Within r2SCAN+rVV10, a neutral Sb atom on N's site in H-covered AlN(0001)-2×2 with N adatoms (lateral cell size 1.00 nm²) is found to have a mean length of the Sb atom's bonds to the host (in the sixth atomic layer) of 2.48 Å. Within r2SCAN+rVV10, a neutral Sb atom on Si's site in clean Si(001)-(2×1) under −3.0% biaxial strain (lateral cell area of 2.22 nm²) is found to have a d_avg of the Sb–host bonds with Sb in atomic layer 6 of 2.53 Å and a mean antimony–host bond length in the ninth atomic layer of 2.53 Å.